First-principles data

* GaN(0001), with H on three in four of the top Ga atoms, recoil ejection of H from the surface, kick along the outward normal to the H atom, which has 1 H-Ga bond to the surface and is outermost, 1.05 nm² cell at 0 K, one trajectory after a recoil of 3.63 eV: r2SCAN molecular dynamics displacement of H along the outward surface normal after 2.15 fs 0.53 Å, displacement of H along the outward surface normal after 4.93 fs 1.06 Å, displacement of H along the outward surface normal after 9.04 fs 1.58 Å, displacement of H along the outward surface normal after 13.83 fs 2.02 Å